Computed values

* rutile TiO2 with 1 Pb for Ti and 1 O vacancy in 12 formula units, lowest arrangement found, stress-free, space group Pm, the ideal rutile cell's axes a ≤ b, single domain at 0 K and fixed strain: PBEsol (remark: the same calculation in r2SCAN+rVV10 missed its lab check; the rutile cell is partly reconstructed; the rutile cell can't hold a distortion that may lower it; the cell is polar, so this may be a frozen ferroelectric's response; undoped rutile TiO2 comes out much too soft) mean static permittivity 123, static permittivity along a 81.4, static permittivity along b 81.4, static permittivity along c 206
* m-HfO₂ (P21/c), in-plane lattice fixed to the polar phase's (101) plane at -1% biaxial strain, most stable orientation of this phase: r²SCAN (remark: not checked against measurements; the monoclinic phase is strongly distorted; functionals disagree widely) mean static permittivity (at fixed strain) 54.1, static permittivity normal to the film (at fixed strain, with its long axis at about 45° to the film's normal, its twofold axis in the film's plane and the normal within its acute angle) 31.2, lowest principal static permittivity (at fixed strain) 16.2, middle principal static permittivity (at fixed strain) 27.8, highest principal static permittivity (at fixed strain) 118.4
* anatase cell of 8 TiO₂ units in which antimony replaces 2 of the titanium atoms and nitrogen replaces 2 of the oxygen atoms, lowest arrangement found, stress-free, space group Pmm2, the ideal anatase cell's axes a ≤ b, single domain at 0 K and fixed strain: r2SCAN+rVV10 with PBEsol's Born charges and ε∞ (remark: this method missed its lab check; a very soft mode makes the permittivity uncertain along one axis; functionals disagree over twofold along one direction; functionals disagree on whether it's polar; the cell is polar, so this may be a frozen ferroelectric's response) mean static permittivity 73.4, static permittivity along a 49.0, static permittivity along b 151, static permittivity along c 20.2
* ZrO₂ in the tetragonal P42/nmc structure with Gd replacing 6.25% of the cations, charge-balanced by vacancies on 1.56% of the O sites, in-plane cell vectors of the polar phase's (001) plane scaled by 0% biaxial strain, own orientation of lowest energy, one special quasi-random Zr₃₀Gd₂O₆₃ cell: LDA (remark: the same calculation in r2SCAN+rVV10 missed its lab check) mean static permittivity (at fixed strain) 41.2, static permittivity normal to the film (at fixed strain, with its fourfold axis in the film's plane) 50.6, lowest principal static permittivity (at fixed strain) 22.1, middle principal static permittivity (at fixed strain) 47.1, highest principal static permittivity (at fixed strain) 54.2